Computed values

F-43m SiGe with [Tl_Si] = 1.5×10²¹ cm⁻³ (6.25% of Si sites), ordered alloy, neutral dopants in a periodic supercell, undoped r2SCAN lattice parameters, without SOC by TASK on r²SCAN geometries (remark: not checked against measurements) -> cell volume times rms matrix element of the dopant potential between valence states separated by 0.80 Å⁻¹ and lying 0.36 eV from the band edge 180 eV Å³
an adatom of Ti on free-standing monolayer h-BN by rev-vdW-DF2 (remark: the electrons may not be bound; the conduction band edge is a weakly bound state; such values missed their lab check) -> (0/-) defect level below the bottom of the conduction band -0.27 eV
underdense amorphous InGaZnO₄ of density 4.75 g/cm³, O atom (neighbours Zn at 1.83 Å (which has 3 O), In at 2.15 Å (6 O), In at 2.20 Å (6 O)), no defects, quench #8 by HSE06 ΔSCF on r²SCAN geometries (remark: not checked against measurements; a learned potential made the glass) -> ΔE_B(O 1s) with respect to the pristine-film O average -0.91 eV
Cu self-diffusion along the coincidence interface of Cu(111) with Mo(110), surface cell ratio 10:8, misorientation 5.3°, Mo strain ε1 = 0.3%, ε2 = -1.7% by PBEsol (remark: the same calculation in r2SCAN missed its lab check; an idealized interface) -> activation enthalpy of diffusion in the [1̄01] direction, including any defect formation enthalpy 1.65 eV, activation enthalpy of diffusion in the [12̄1] direction, including any defect formation enthalpy 1.85 eV, activation energy difference relative to bulk diffusion, along the easiest direction -0.42 eV
reaction Si(OH)₃-OHf(OH)₃ + HF₂⁻ (aqueous Si–O cleavage, Hf silicate cluster model), 3 additional explicit H₂O, etchant at 1 mol L⁻¹, associative reaction path by ωB97M-V/SMD//B3LYP-D4 (remark: this method missed its lab check; includes the metal's uptake of water; the metal may hold too few waters; forms with a further bridge, which can be much lower, were left out) -> free energy of the pre-reaction complex with respect to the isolated reactants at 25 °C -55.1 kJ mol⁻¹, ΔG_TS1 referenced to the separate reactants (Si–F bond making and H transfer, T = 25 °C) -3.7 kJ mol⁻¹, Gibbs energy of the addition intermediate at 25 °C measured from the isolated reactants -37.3 kJ mol⁻¹, relative free energy of TS2 at 25 °C (Si-O cleavage, separated reactants taken as zero) -30.2 kJ mol⁻¹, Gibbs free energy of the product complex relative to the separated reactants at 25 °C -71.7 kJ mol⁻¹
gaseous RuO(NH2NH)F3 by r²SCAN-D4//ωB97X-D3(BJ) -> ΔE(singlet → triplet) 61.8 kJ mol⁻¹
molybdenum disilicide in I4/mmm, No. 139, W-for-Si substitution by PBEsol (remark: not checked against measurements) -> formation energy relative to the most stable W site in the extreme Mo-rich limit, where a native defect has zero formation energy 0.00 eV, formation energy relative to the most stable W site in the extreme Si-rich limit, where a native defect has zero formation energy 8.22 eV, defect formation energy relative to the lowest-energy W site, with chemical potentials halfway between their extremes 3.90 eV
AlMe3 adsorbed on bare rutile TiO2(110), molecular adsorption, coverage 0.87 nm⁻² by RPBE-D3//r²SCAN+rVV10 (remark: not checked against measurements; partly dissociated, with a bond stretched by over 18%; depends on the slab's thickness; at best metastable, as a reacted form is lower in r2SCAN+rVV10) -> energy of adsorption from one-half of an isolated hexamethyldialuminum molecule -0.86 eV
SiMe3(NHSiMe3) adsorbed on bare θ-TaN(0001), ending in Ta, coverage 1.12 per nm², reacted: split into Si2C5H16N (on Ta), CH2 (on Ta) and H (on Ta), 1 Si-C and 1 C-H bonds opened by vdW-DF2 (remark: the same calculation in r2SCAN+rVV10 missed its lab check; the surface is metastable, as it has a lower form; other products may be lower) -> energy change on reactive adsorption of the gas-phase molecule (negative if exothermic) -2.85 eV
Si(100)-(2×1):F with one F per dimer atom, etch step (*Si)2(*SiF)Si• + CH2F2(g) → (*Si)2(*SiF)SiF + CH2F(g) (the dangling bond taking F from CH2F2), cell area 1.18 nm² by r²SCAN+rVV10 (remark: this method missed its lab check on barriers; semilocal DFT tends to lower or remove radicals' barriers) -> E_a (from the adsorbed state) 0.87 eV, TS energy relative to isolated reactants 0.42 eV, transition-state energy relative to the adsorbed products 1.38 eV, overall reaction barrier, taken as the greatest climb from any state to a later one on the energy profile including desorption 0.87 eV
gaseous Ge(OEt)4⁺, doublet, cation of: tetraethoxygermane by ωB97X-D3(BJ) -> Ge Hirshfeld charge 0.67 e, least positive Hirshfeld charge on one ethoxo ligand -0.04 e, most positive Hirshfeld charge on one ethoxo ligand 0.42 e, net Hirshfeld spin population at the Ge site 0.01, lowest Hirshfeld spin population on one ethoxo ligand 0.02, highest Hirshfeld spin population on one ethoxo ligand 0.96
a-HfO₂/a-InGaZn₄O₇ interface with a nearby oxygen vacancy, in the amorphous InGaZn₄O₇, 2.7 Å away from interface 1 by HSE06 (remark: one site in one model; one charge is only metastable; includes a wider rearrangement of the stack; a lower structure may be missing; this method missed its lab check) -> ε(+2/+1) − E_VBM, a-InGaZn₄O₇ 3.60 eV
a-HfO₂ with a surface OH coverage of 6.7 per nm², reaction O-H* + Ru(EtCp)2 → O-Ru(EtCp)* + EtCpH (Ru(EtCp)2 = bis(ethylcyclopentadienyl)ruthenium) at a full inhibitor layer of 3-hexyne (bound by hexyne + H* → C6H11*; 2.5 per nm²), surface cell area 1.19 nm² by rev-vdW-DF2//r²SCAN+rVV10 (remark: not checked against measurements; from a constrained structure, not a true saddle; one patch of a glass that a learned potential made) -> E_TS relative to the separated reactants 2.08 eV, activation barrier relative to the adsorbed state 2.74 eV, TS energy on the inhibited surface relative to that on the uninhibited surface, each at its best site 1.26 eV
β-Ga2O3 in C2/m, vacancy of O, on the O site with 3 Ga neighbours at a mean 1.87 Å, net spin 1 μB at charge +1 and 0 μB at charge 0, in a metastable form at charge +1 by DD-r²SCAN (remark: one charge is never the lowest (negative U); from an extrapolated curve; such barriers missed their lab check, and real ones can be far lower) -> classical electron capture barrier at charge +1 from the configuration coordinate diagram 0.29 eV
2H-WS₂ (space group P63/mmc) with Cl replacing 1.56% of the S atoms (5.7×10²⁰ cm⁻³), layered crystal in bulk form, neutral dopant superlattice, r2SCAN+rVV10 cell parameters of the undoped host, SOC excluded by r²SCAN on r²SCAN+rVV10 geometries (remark: not checked against measurements) -> energy of the conduction valley at 0.25 of the way from K to H relative to the band edge (undoped host) 0.168 eV, change on doping in the energy of the conduction valley at 0.25 of the way from K to H relative to the band edge 0.086 eV
gas-phase dissociative ionization e⁻ + NbCl4(SMe) → NbCl4⁺ + SMe + 2 e⁻ by PBE0-D3(BJ)//ωB97X-D3(BJ) (remark: not checked against measurements) -> 0 K thermochemical threshold energy 9.83 eV